DFT results

Np4As3P (Im-3m) | OFR2 | density of electronic states g(E) within roughly 0.4 eV on either side of the Fermi level: 1.760 states/eV per atom | near-E_F spin polarization: 88.31 % | maximum local spin moment: 3.807 Bohr magnetons
Pt3SSe7V (Pm, no. 6), neutral Se monovacancy (v(Se)) (site 6 of 7), simulation box of 24 atoms | rVV10 | density of electronic states g(E) within roughly 0.4 eV on either side of the Fermi level: 0.330 states/eV per atom | near-E_F spin polarization: 29.90 % | net spin magnetic moment per cell: 2.125 Bohr magnetons | maximum local spin moment: 1.100 Bohr magnetons